TeO<sub>3</sub> (0001) (R-3c) on MoSe<sub>2</sub> (0001) (P6<sub>3</sub>/mmc)
functional: r2SCAN+rVV10 with HSE06 band edges
valence offset (film less substrate): -2.93 eV
conduction offset (film less substrate): -1.19 eV

MgBr<sub>2</sub> (0001) (P-3m1) on GaP (110) (F-43m), lattice match 3
functional: r2SCAN+rVV10 with HSE06 band edges
valence offset (film less substrate): -2.22 eV
conduction offset (film less substrate): 1.03 eV

SiO<sub>2</sub> (001) (P4<sub>1</sub>2<sub>1</sub>2) on NdBO<sub>3</sub> (101) (Pnma)
functional: r2SCAN+rVV10 with HSE06 band edges
remark: 4f levels left out
valence offset (film less substrate): -0.234 eV
conduction offset (film less substrate): 0.899 eV

GaS (0001) (P6<sub>3</sub>/mmc) on HfO<sub>2</sub> (111) (Fm-3m), lattice match 2
functional: r2SCAN+rVV10 with HSE06 band edges
valence offset (film less substrate): 1.72 eV
conduction offset (film less substrate): -1.44 eV

Fm-3m NaCl(110) on P63/m Si3N4(10-10), fit 2
functional: r2SCAN+rVV10 with HSE06 band edges
valence offset (film less substrate): -1.22 eV
conduction offset (film less substrate): -0.326 eV

NaCl (100) (Fm-3m) on InGaO<sub>3</sub> (0001) (P6<sub>3</sub>/mmc)
functional: r2SCAN+rVV10 with HSE06 band edges
valence offset (film less substrate): -0.0661 eV
conduction offset (film less substrate): 3.32 eV

MgO (100) (Fm-3m) on Cu<sub>2</sub>ZnGeTe<sub>4</sub> (100) (I-4), lattice match 2
functional: r2SCAN+rVV10 with HSE06 band edges
valence offset (film less substrate): -1.71 eV
conduction offset (film less substrate): 4.59 eV

CuGaTe<sub>2</sub> (110) (I-42d) on GeTe (11-20) (R3m)
functional: r2SCAN+rVV10 with HSE06 band edges
valence offset (film less substrate): -0.284 eV
conduction offset (film less substrate): 0.211 eV

CaSc<sub>2</sub>O<sub>4</sub> (100) (Pnma) on HfO<sub>2</sub> (101) (P4<sub>2</sub>/nmc)
functional: r2SCAN+rVV10 with HSE06 band edges
valence offset (film less substrate): 1.42 eV
conduction offset (film less substrate): 0.310 eV

Fm-3m NaI(110) on I-42d AgGaTe2(101)
functional: r2SCAN+rVV10 with HSE06 band edges
valence offset (film less substrate): -1.54 eV
conduction offset (film less substrate): 1.87 eV

Fm-3m BaO(100) on I4/mcm SrS2(112), fit 4
functional: r2SCAN+rVV10 with HSE06 band edges
valence offset (film less substrate): -1.03 eV
conduction offset (film less substrate): -0.179 eV

Fm-3m SrF2(111) on Fm-3m CaO(100)
functional: r2SCAN+rVV10 with HSE06 band edges
valence offset (film less substrate): -4.19 eV
conduction offset (film less substrate): -0.428 eV

ZrO<sub>2</sub> (001) (P4<sub>2</sub>/nmc) on GeTe (110) (Fm-3m), lattice match 3
functional: r2SCAN+rVV10 with HSE06 band edges
valence offset (film less substrate): -4.41 eV
conduction offset (film less substrate): 1.01 eV

Bi<sub>2</sub>O<sub>2</sub>Se (101) (I4/mmm) on Bi<sub>2</sub>O<sub>2</sub>S (011) (Pnnm)
functional: r2SCAN+rVV10 with HSE06 band edges
valence offset (film less substrate): 0.302 eV
conduction offset (film less substrate): -0.0865 eV

MgBr<sub>2</sub> (0001) (P-3m1) on MnPS<sub>3</sub> (001) (C2/m)
functional: r2SCAN+rVV10 with HSE06 band edges
valence offset (film less substrate): -1.26 eV
conduction offset (film less substrate): 1.21 eV

Pm-3m KMgF3(100) on Fm-3m SnF3(100)
functional: r2SCAN+rVV10 with HSE06 band edges
valence offset (film less substrate): -1.59 eV
conduction offset (film less substrate): 4.24 eV

GeO<sub>2</sub> (10-10) (P3<sub>1</sub>21) on BiNbO<sub>4</sub> (010) (Pnna)
functional: r2SCAN+rVV10 with HSE06 band edges
valence offset (film less substrate): -1.87 eV
conduction offset (film less substrate): -0.576 eV

LiF (100) (Fm-3m) on YNiBi (100) (F-43m)
functional: r2SCAN+rVV10 with HSE06 band edges
valence offset (film less substrate): -6.90 eV
conduction offset (film less substrate): 4.73 eV

NaCl (110) (Fm-3m) on Ca<sub>3</sub>BiN (110) (Pm-3m)
functional: r2SCAN+rVV10 with HSE06 band edges
valence offset (film less substrate): -4.61 eV
conduction offset (film less substrate): 1.36 eV

SrS (100) (Fm-3m) on ZnGa<sub>2</sub>Te<sub>4</sub> (100) (I-4)
functional: r2SCAN+rVV10 with HSE06 band edges
valence offset (film less substrate): 0.246 eV
conduction offset (film less substrate): 2.12 eV

NaCl (100) (Fm-3m) on Bi<sub>2</sub>MoO<sub>6</sub> (100) (Pca2<sub>1</sub>), lattice match 2
functional: r2SCAN+rVV10 with HSE06 band edges
valence offset (film less substrate): -0.588 eV
conduction offset (film less substrate): 3.05 eV

PbF<sub>2</sub> (111) (Fm-3m) on BN (0001) (P6<sub>3</sub>/mmc)
functional: r2SCAN+rVV10 with HSE06 band edges
valence offset (film less substrate): -0.515 eV
conduction offset (film less substrate): -0.604 eV

F-43m CuBr(100) on F-43m BeTe(100), fit 2
functional: r2SCAN+rVV10 with HSE06 band edges
valence offset (film less substrate): -0.141 eV
conduction offset (film less substrate): -0.338 eV

CaTe (100) (Fm-3m) on PrBr<sub>3</sub> (11-20) (P6<sub>3</sub>/m)
functional: r2SCAN+rVV10 with HSE06 band edges
remark: 4f levels left out
valence offset (film less substrate): 2.79 eV
conduction offset (film less substrate): 0.502 eV